First-principles data

- ScSI in Pmmn: r2SCAN+D3 theoretical band gap Eg 2.0 eV